FePa4O10 (I4/m, #87) by DFT (r2SCAN) → DOS at the Fermi level (SOC included) 0.78 per eV per atom